We ran PBEsol (partly with r2SCAN force constants) + T-matrix and Boltzmann transport on In replacing C in 4H-SiC (space group P63mc) (4H polytype, C(h) site, q = -1, no phonon-carrier scattering, defect concentration 1×10²⁰ cm⁻³) (remark: the same calculation in r2SCAN missed its lab check on dopants that give free carriers; from a small supercell, whose images affect the defect strongly) and found that its mode-averaged phonon scattering rate at 2 THz due solely to defect-induced mass disorder is 1.5 ns⁻¹, its mode-averaged phonon scattering rate at 3 THz due solely to defect-induced mass disorder is 12 ns⁻¹, its mode-averaged phonon scattering rate at 4 THz due solely to defect-induced mass disorder is 95 ns⁻¹, its mode-averaged phonon scattering rate at 6 THz due solely to defect-induced mass disorder is 230 ns⁻¹, its mode-averaged phonon scattering rate at 8 THz due solely to defect-induced mass disorder is 71 ns⁻¹ and its mode-averaged phonon scattering rate at 12 THz due solely to defect-induced mass disorder is 82 ns⁻¹.